crystal & system & theory & remark & result \\
\hline
V_O at the 180° (100) domain wall in orthorhombic Pca2_1 Hf0.5Zr0.5O2 & tetragonal pattern: kept, polar layers: in register, cation order: alternating planes along c, defect charge: +2, position in nonpolar parent cell: (0.25, 0.75, 0.25), O site coordination: 3, wall area per defect: 51 Å² & PBEsol on r2SCAN+rVV10 geometries & not checked against measurements; the defect changes its form as the wall passes; a layer can be half reversed, so the wall's places are only nominal; the periodic cell distorts the wall's potential step; the wall slides freely from some places; the fixed cell favours places midway through a step; uncorrected for its images' field, which can attract the wall & defect–domain-wall binding energy (positive = attractive) 0.701 eV \\
two paired substitutional Sc on Al sites at the 180° domain boundary on the (21-30) plane in wurtzite AlN & IDB* model, kink interval 2½ cells, step mechanism: kink motion, charge: 0, sites: (0.333, 0.667, 0) and (-0.333, 0.333, -0.5) in nonpolar parent cell coordinates, wall area per defect: 82 Å² & LDA on r2SCAN+rVV10 geometries & not checked against measurements & defect–domain-wall binding energy (positive = attractive) 0.142 eV; absolute difference in defect energy between the two domains 0.001 eV \\
Al_Hf–V_O complex at the 180° (010) domain wall in orthorhombic Pca2_1 Hf0.5Zr0.5O2 & with the tetragonal pattern reversed and the polar layers in register, which is locally Pbca, cations ordered in planes that alternate along c, charge +1, defect at (0, 0, 0) and (0.25, -0.25, 0.25) of the non-polar parent's cell, 3-fold O site, one defect per 53 Å² of wall & r2SCAN+rVV10 & not checked against measurements; uncorrected for its images' field, which can attract the wall & defect–domain-wall binding energy (positive = attractive) -0.002 eV; absolute difference in defect energy between the two domains 0.000 eV \\
substitutional Zr_Hf defect at the (010) 180° domain wall of Pca2_1 HfO2 & with the tetragonal pattern reversed and the polar layers in register, which is locally Pbca, at -2% biaxial strain across the polar axis, charge 0, defect at (0, 0, 0) of the non-polar parent's cell, one defect per 52 Å² of wall & PBEsol on r2SCAN+rVV10 geometries & not checked against measurements & defect–domain-wall binding energy (positive = attractive) 0.001 eV; absolute difference in defect energy between the two domains 0.000 eV \\
Al in place of Zr paired with a vacancy of O at the 180° domain wall on (100) in polar orthorhombic (Pca21) ZrO2 & with the tetragonal pattern reversed and the polar layers in register, charge +1, defect at (0, 0, 0) and (-0.25, -0.25, 0.25) of the non-polar parent's cell, 3-fold O site, one defect per 51 Å² of wall & PBEsol on r2SCAN+rVV10 geometries & not checked against measurements; the wall slides freely from some places; uncorrected for its images' field, which can attract the wall & defect–domain-wall binding energy (positive = attractive) 0.635 eV \\
Bi_Pb defect at a head-to-tail 90° (101) domain wall in tetragonal PbTiO3 & q = +1, defect site (0, 0, 0) in the nonpolar parent cell, 89 Å² of wall per defect & HSE06 on r2SCAN+rVV10 geometries & not checked against measurements; the periodic cell distorts the wall's potential step; uncorrected for its images' field, which can attract the wall & defect–domain-wall binding energy (positive = attractive) 0.093 eV; absolute difference in defect energy between the two domains 0.002 eV \\
Hf_Al at the 180° (10-10) domain wall in wurtzite AlN & IDB* in the zigzag orientation, +2% equibiaxial strain transverse to the polarization, +1 charge state, 93 Å² of boundary per defect & HSE06 on r2SCAN+rVV10 geometries & not checked against measurements; uncorrected for its images' field, which can attract the wall & defect–domain-wall binding energy (positive = attractive) 0.079 eV; absolute difference in defect energy between the two domains 0.000 eV \\
B in place of Al paired with Sc in place of Al at the 180° domain wall on (11-20) in wurtzite AlN & the armchair inversion boundary, charge 0, defect at (0.333, 0.667, 0) and (-0.667, -0.333, 0) of the non-polar parent's cell, one defect per 107 Å² of wall & r2SCAN on r2SCAN+rVV10 geometries & not checked against measurements & defect–domain-wall binding energy (positive = attractive) 0.256 eV; absolute difference in defect energy between the two domains 0.000 eV \\